Computed values

| Crystal | System | Method | Remark | Result |
|---|---|---|---|---|
| gas-phase reaction Cu(acac)2 + HF → CuF(acac) + Hacac | acac: acetylacetonato | transition-state theory on r2SCAN-D4//PBE0-D3(BJ) | not checked against measurements; the saddle lies below the separated products; the barrier from the reactants' complex may be much higher | log10(k_obs/s⁻¹) under pseudo-first-order conditions, 100 Pa co-reactant, 200 °C 2.1; log10(k_obs/s⁻¹) under pseudo-first-order conditions, 100 Pa co-reactant, 300 °C 2.3; log10(k_obs/s⁻¹) under pseudo-first-order conditions, 100 Pa co-reactant, 400 °C 2.4 |
| gas-phase reaction BiMe3 + H2O → BiMe2(OH) + CH4 | - | transition-state theory on PBE0-D3(BJ) | not checked against measurements; the barrier from the reactants' complex may be much higher | log10(k_obs/s⁻¹) under pseudo-first-order conditions, 100 Pa co-reactant, 200 °C -13.2; log10(k_obs/s⁻¹) under pseudo-first-order conditions, 100 Pa co-reactant, 300 °C -10.4; log10(k_obs/s⁻¹) under pseudo-first-order conditions, 100 Pa co-reactant, 400 °C -8.3 |
| gas-phase reaction AlMe2Cl + H2O → AlMe2(OH) + HCl | - | transition-state theory on r2SCAN-D4//ωB97M-V | not checked against measurements; the saddle lies below the separated products; the reactants first form a complex; the barrier from the reactants' complex may be much higher | log10(k_obs/s⁻¹) under pseudo-first-order conditions, 100 Pa co-reactant, 200 °C 3.4; log10(k_obs/s⁻¹) under pseudo-first-order conditions, 100 Pa co-reactant, 300 °C 3.3; log10(k_obs/s⁻¹) under pseudo-first-order conditions, 100 Pa co-reactant, 400 °C 3.3 |
| gas-phase reaction Ga(dmap)3 + H2O → Ga(OH)(dmap)2 + Hdmap | dmap: 1-dimethylamino-2-propoxo | transition-state theory on r2SCAN-D4//PBE0-D3(BJ) | not checked against measurements; the barrier from the reactants' complex may be much higher | log10(k_obs/s⁻¹) under pseudo-first-order conditions, 100 Pa co-reactant, 200 °C 0.8; log10(k_obs/s⁻¹) under pseudo-first-order conditions, 100 Pa co-reactant, 300 °C 0.9; log10(k_obs/s⁻¹) under pseudo-first-order conditions, 100 Pa co-reactant, 400 °C 1.0 |
| the gas-phase reaction Si2H6 + H2O → SiH3(OH) + SiH4 | - | transition-state theory on ωB97M-V//PBE0-D3(BJ) | not checked against measurements; the barrier from the reactants' complex may be much higher | log10(k_obs/s⁻¹) under pseudo-first-order conditions, 100 Pa co-reactant, 200 °C -14.2; log10(k_obs/s⁻¹) under pseudo-first-order conditions, 100 Pa co-reactant, 300 °C -11.1; log10(k_obs/s⁻¹) under pseudo-first-order conditions, 100 Pa co-reactant, 400 °C -8.9 |
| gas-phase reaction SiH3(NEt2) + H2O → SiH2(NEt2)(OH) + H2 | - | transition-state theory on ωB97M(2)//PBE0-D3(BJ) | not checked against measurements; the barrier from the reactants' complex may be much higher | log10(k_obs/s⁻¹) under pseudo-first-order conditions, 100 Pa co-reactant, 200 °C -12.8; log10(k_obs/s⁻¹) under pseudo-first-order conditions, 100 Pa co-reactant, 300 °C -10.3; log10(k_obs/s⁻¹) under pseudo-first-order conditions, 100 Pa co-reactant, 400 °C -8.5 |
| gas-phase reaction SiH3Me + H2O → SiH3(OH) + CH4 | - | transition-state theory on ωB97M(2)//PBE0-D3(BJ) | not checked against measurements; the barrier from the reactants' complex may be much higher | log10(k_obs/s⁻¹) under pseudo-first-order conditions, 100 Pa co-reactant, 200 °C -18.7; log10(k_obs/s⁻¹) under pseudo-first-order conditions, 100 Pa co-reactant, 300 °C -14.9; log10(k_obs/s⁻¹) under pseudo-first-order conditions, 100 Pa co-reactant, 400 °C -12.2 |
| gas-phase reaction SiEt4 + H2O → SiEt3(OH) + C2H6 | - | transition-state theory on ωB97M(2)//PBE0-D3(BJ) | not checked against measurements; the barrier from the reactants' complex may be much higher | log10(k_obs/s⁻¹) under pseudo-first-order conditions, 100 Pa co-reactant, 200 °C -21.0; log10(k_obs/s⁻¹) under pseudo-first-order conditions, 100 Pa co-reactant, 300 °C -16.8; log10(k_obs/s⁻¹) under pseudo-first-order conditions, 100 Pa co-reactant, 400 °C -13.9 |
| the gas-phase reaction Si(nPr)Cl3 + HF → SiFCl3 + C3H8 | - | transition-state theory on CCSD(T)//PBE0-D3(BJ) | not checked against measurements; the barrier from the reactants' complex may be much higher | log10(k_obs/s⁻¹) under pseudo-first-order conditions, 100 Pa co-reactant, 200 °C -17.8; log10(k_obs/s⁻¹) under pseudo-first-order conditions, 100 Pa co-reactant, 300 °C -14.3; log10(k_obs/s⁻¹) under pseudo-first-order conditions, 100 Pa co-reactant, 400 °C -11.8 |
| gas-phase reaction AsEt3 + NH3 → AsEt2(NH2) + C2H6 | - | transition-state theory on CCSD(T)//PBE0-D3(BJ) | not checked against measurements; the barrier from the reactants' complex may be much higher | log10(k_obs/s⁻¹) under pseudo-first-order conditions, 100 Pa co-reactant, 200 °C -27.3; log10(k_obs/s⁻¹) under pseudo-first-order conditions, 100 Pa co-reactant, 300 °C -22.0; log10(k_obs/s⁻¹) under pseudo-first-order conditions, 100 Pa co-reactant, 400 °C -18.3 |
| the gas-phase reaction AlMe3 + HF → AlMe2F + CH4 | - | transition-state theory on CCSD(T)//PBE0-D3(BJ) | not checked against measurements; the reactants first form a complex; the barrier from the reactants' complex may be much higher | log10(k_obs/s⁻¹) under pseudo-first-order conditions, 100 Pa co-reactant, 200 °C 5.1; log10(k_obs/s⁻¹) under pseudo-first-order conditions, 100 Pa co-reactant, 300 °C 4.8; log10(k_obs/s⁻¹) under pseudo-first-order conditions, 100 Pa co-reactant, 400 °C 4.5 |
| gas-phase reaction InMe2(OiPr) + H2O → InMe2(OH) + iPrOH | - | transition-state theory on CCSD(T)//PBE0-D3(BJ) | not checked against measurements; the saddle lies below the separated products; the reactants first form a complex; the barrier from the reactants' complex may be much higher | log10(k_obs/s⁻¹) under pseudo-first-order conditions, 100 Pa co-reactant, 300 °C 6.5; log10(k_obs/s⁻¹) under pseudo-first-order conditions, 100 Pa co-reactant, 400 °C 5.9 |
| the gas-phase reaction Ir(iPr-amd)(cod) + NH3 → Ir(NH2)(cod) + HiPr-amd | cod: 1,5-cyclooctadiene, iPr-amd: N,N'-diisopropylacetamidinato | transition-state theory on ωB97M(2)//PBE0-D3(BJ) | not checked against measurements; the saddle lies below the separated products; a species has a lower, rearranged form; the barrier from the reactants' complex may be much higher | log10(k_obs/s⁻¹) under pseudo-first-order conditions, 100 Pa co-reactant, 200 °C -8.8; log10(k_obs/s⁻¹) under pseudo-first-order conditions, 100 Pa co-reactant, 300 °C -5.4; log10(k_obs/s⁻¹) under pseudo-first-order conditions, 100 Pa co-reactant, 400 °C -3.1 |
| gas-phase reaction SbEt3 + HF → SbEt2F + C2H6 | - | transition-state theory on ωB97M-V//PBE0-D3(BJ) | not checked against measurements; the barrier from the reactants' complex may be much higher | log10(k_obs/s⁻¹) under pseudo-first-order conditions, 100 Pa co-reactant, 200 °C -11.0; log10(k_obs/s⁻¹) under pseudo-first-order conditions, 100 Pa co-reactant, 300 °C -8.5; log10(k_obs/s⁻¹) under pseudo-first-order conditions, 100 Pa co-reactant, 400 °C -6.8 |
| gas-phase reaction Zr(NEtMe)4 + H2O → Zr(NEtMe)3(OH) + HNEtMe | - | transition-state theory on PBE0-D3(BJ) | not checked against measurements; the reactants first form a complex; the barrier from the reactants' complex may be much higher | log10(k_obs/s⁻¹) under pseudo-first-order conditions, 100 Pa co-reactant, 200 °C 4.8; log10(k_obs/s⁻¹) under pseudo-first-order conditions, 100 Pa co-reactant, 300 °C 4.3; log10(k_obs/s⁻¹) under pseudo-first-order conditions, 100 Pa co-reactant, 400 °C 4.0 |
| the gas-phase reaction RuBr3 + NH3 → RuBr2(NH2) + HBr | - | transition-state theory on ωB97M(2)//PBE0-D3(BJ) | not checked against measurements; the products need a change of spin; the barrier from the reactants' complex may be much higher | log10(k_obs/s⁻¹) under pseudo-first-order conditions, 100 Pa co-reactant, 200 °C -3.3; log10(k_obs/s⁻¹) under pseudo-first-order conditions, 100 Pa co-reactant, 300 °C -2.2; log10(k_obs/s⁻¹) under pseudo-first-order conditions, 100 Pa co-reactant, 400 °C -1.3 |
| gas-phase reaction Ti(C5Me5)(OMe)3 + HF → TiF(OMe)3 + C5Me5H | - | transition-state theory on ωB97M-V//PBE0-D3(BJ) | not checked against measurements; the barrier from the reactants' complex may be much higher | log10(k_obs/s⁻¹) under pseudo-first-order conditions, 100 Pa co-reactant, 200 °C -6.3; log10(k_obs/s⁻¹) under pseudo-first-order conditions, 100 Pa co-reactant, 300 °C -4.7; log10(k_obs/s⁻¹) under pseudo-first-order conditions, 100 Pa co-reactant, 400 °C -3.7 |
| the gas-phase reaction NbF5 + SiH4 → NbHF4 + SiH3F | - | transition-state theory on CCSD(T)//PBE0-D3(BJ) | not checked against measurements | log10(k_obs/s⁻¹) under pseudo-first-order conditions, 100 Pa co-reactant, 200 °C -5.1; log10(k_obs/s⁻¹) under pseudo-first-order conditions, 100 Pa co-reactant, 300 °C -3.7; log10(k_obs/s⁻¹) under pseudo-first-order conditions, 100 Pa co-reactant, 400 °C -2.7 |
| gas-phase reaction Mo(EtCp)2H2 + H2 → Mo(EtCp)H3 + EtCpH | - | transition-state theory on r2SCAN-D4//PBE0-D3(BJ) | not checked against measurements; the saddle lies below the separated products; a ground state's spin is unsure; the products need a change of spin; oxidative addition wasn't searched | log10(k_obs/s⁻¹) under pseudo-first-order conditions, 100 Pa co-reactant, 200 °C -24.5; log10(k_obs/s⁻¹) under pseudo-first-order conditions, 100 Pa co-reactant, 300 °C -19.5; log10(k_obs/s⁻¹) under pseudo-first-order conditions, 100 Pa co-reactant, 400 °C -16.0 |
| the gas-phase reaction IrF6 + NH3 → IrF5(NH2) + HF | - | transition-state theory on r2SCAN-D4//PBE0-D3(BJ) | not checked against measurements; the barrier from the reactants' complex may be much higher | log10(k_obs/s⁻¹) under pseudo-first-order conditions, 100 Pa co-reactant, 200 °C -8.7; log10(k_obs/s⁻¹) under pseudo-first-order conditions, 100 Pa co-reactant, 300 °C -6.2; log10(k_obs/s⁻¹) under pseudo-first-order conditions, 100 Pa co-reactant, 400 °C -4.5 |
| gas-phase reaction NbF5 + H2 → NbHF4 + HF | - | transition-state theory on r2SCAN-D4//PBE0-D3(BJ) | not checked against measurements; the saddle lies below the separated products | log10(k_obs/s⁻¹) under pseudo-first-order conditions, 100 Pa co-reactant, 200 °C -11.4; log10(k_obs/s⁻¹) under pseudo-first-order conditions, 100 Pa co-reactant, 300 °C -8.7; log10(k_obs/s⁻¹) under pseudo-first-order conditions, 100 Pa co-reactant, 400 °C -6.8 |
| the gas-phase reaction Ge(OtBu)4 + NH3 → Ge(NH2)(OtBu)3 + tBuOH | - | transition-state theory on ωB97M-V//PBE0-D3(BJ) | not checked against measurements; the barrier from the reactants' complex may be much higher | log10(k_obs/s⁻¹) under pseudo-first-order conditions, 100 Pa co-reactant, 200 °C -10.4; log10(k_obs/s⁻¹) under pseudo-first-order conditions, 100 Pa co-reactant, 300 °C -8.1; log10(k_obs/s⁻¹) under pseudo-first-order conditions, 100 Pa co-reactant, 400 °C -6.5 |
| gas-phase reaction Rh(acac)(cod) + H2 → RhH(cod) + Hacac | acac: acetylacetonato, cod: 1,5-cyclooctadiene | transition-state theory on CCSD(T)//PBE0-D3(BJ) | not checked against measurements; the saddle lies below the separated products; oxidative addition wasn't searched | log10(k_obs/s⁻¹) under pseudo-first-order conditions, 100 Pa co-reactant, 200 °C -9.2; log10(k_obs/s⁻¹) under pseudo-first-order conditions, 100 Pa co-reactant, 300 °C -6.5; log10(k_obs/s⁻¹) under pseudo-first-order conditions, 100 Pa co-reactant, 400 °C -4.9 |
| the gas-phase reaction Ta(NtBu)(NEt2)3 + HF → Ta(NtBu)F(NEt2)2 + HNEt2 | - | transition-state theory on r2SCAN-D4//PBE0-D3(BJ) | not checked against measurements; the reactants first form a complex; the barrier from the reactants' complex may be much higher | log10(k_obs/s⁻¹) under pseudo-first-order conditions, 100 Pa co-reactant, 200 °C 6.6; log10(k_obs/s⁻¹) under pseudo-first-order conditions, 100 Pa co-reactant, 300 °C 5.8; log10(k_obs/s⁻¹) under pseudo-first-order conditions, 100 Pa co-reactant, 400 °C 5.3 |